Formula; Symmetry; Case; Theory; Remark; Result
gas-phase dissociation SiMeI3 → SiI3 + CH3; -; -; B2GP-PLYP-D3(BJ)//ωB97X-D3(BJ); not checked against measurements; BDE at 0 K 3.53 eV
gas-phase reaction AsPh3 → AsPh2 + Ph; -; -; ωB97M-V//PBE0-D3(BJ); not checked against measurements; "bond dissociation enthalpy, ΔH_298 308.7 kJ/mol; reaction free energy at 298 K and 1 bar 249 kJ/mol; reaction free energy at 500 K and 1 bar 205 kJ/mol; reaction free energy at 700 K and 1 bar 162 kJ/mol"
iridium monosilicide (IrSi); Pnma; 0.2 at.% excess Ir; PBEsol + transition-state theory with r2SCAN vibrations; "the same calculation in r2SCAN missed its lab check on diffusion in compounds; the perfect crystal would probably distort at 0 K; a lower path may exist; the crystal distorts easily, so it may depend on the cell; may not be converged with the cell's size"; "activation energy for net-transport (non-tracer) diffusion of Ir along the c axis at 300 °C 2.25 eV; log10 D_Ir (cm²/s) at 100 °C, ∥ c, net transport, not tracer -36.4; log10 D_Ir (cm²/s) at 300 °C, ∥ c, net transport, not tracer -25.7; log10 D_Ir (cm²/s) at 400 °C, ∥ c, net transport, not tracer -22.8"
4H-carborundum; -; Mo substituting for Si, on the quasi-cubic site of Si, net spin 1 μB at charge +1 and 2 μB at charge 0; HISS; such barriers missed their lab check, and real ones can be far lower; Marcus barrier for valence-band hole capture by the 0 charge state 0.58 eV
gaseous ZrO(OH)2; -; name: dihydroxooxozirconium; ωB97M-V//ωB97X-D3(BJ); -; "contribution of zirconium 5s atomic orbitals to the molecular orbital holding the excess electron in the relaxed anion 46 %; contribution of zirconium 4d atomic orbitals to the molecular orbital holding the excess electron in the relaxed anion 31 %; added-electron orbital character not attributable to occupied free-atom shells (geometry-optimized anion) 20 %; RMS radius of the excess-electron orbital in the relaxed anion 2.2 Å"
rutile titanium(IV) oxide; P42/mnm; H interstitial, charge 0, spin 1/2, about C1 symmetry, nucleus: Ti with 6 O at 1.88 to 2.02 Å, 2.83 Å from the atom with the most spin; DD-PBE0 on HSE06 geometries; -; spin density integrated over the atom's Voronoi cell 0.160 electrons
process e⁻ + C(OH) → C⁻ + OH (DEA, gas phase); -; -; B2GP-PLYP-D3(BJ)//ωB97X-D3(BJ); not checked against measurements; thermodynamic threshold (T = 0 K) 4.27 eV
wurtzite MgO with 4 Be for Mg in 16 formula units; -; lowest arrangement found, stress-free; HSE06 on r2SCAN+rVV10 geometries; "not checked against measurements; the wurtzite cell's phonons weren't tested"; energy relative to the rock-salt phase -31.0 meV per formula unit
amorphous In-Ga-Zn oxide (In:Ga:Zn = 2:2:1); -; O atom (bonded to 1 In and 2 Ga at 1.85 to 2.09 Å), defect-free, quenched sample 5; r2SCAN with semicore states; "such values missed their lab check; a learned potential made the glass"; nuclear quadrupole coupling constant C_Q of ¹⁷O 5.68 MHz
gaseous CoCp(OH2)⁺; -; quartet, cation of: aqua(cyclopentadienyl)cobalt; PBE0-D3(BJ)//ωB97X-D3(BJ); the doublet is spin-contaminated, so the true gap may differ much; doublet-state electronic energy with respect to the quartet state 0.55 eV
gas-phase reaction AsH2(OMe) → AsH2 + OMe; -; -; a collision-limit estimate on CCSD(T)//PBE0-D3(BJ); not checked against measurements; "common logarithm of an upper bound on the high-pressure-limit rate constant in s⁻¹ at 200 °C -12.3; common logarithm of an upper bound on the high-pressure-limit rate constant in s⁻¹ at 300 °C -7.0; common logarithm of an upper bound on the high-pressure-limit rate constant in s⁻¹ at 400 °C -3.3"
formation of [RuF6(H2O)] from [RuOF4(HF)] and HF in aqueous solution; -; -; ωB97M-V/C-PCM//B3LYP-D4 with no outer waters; not checked against measurements, and ωB97M-V/SMD's mean absolute error on binding constants is 8.1 log units; log K at 25 °C -27.7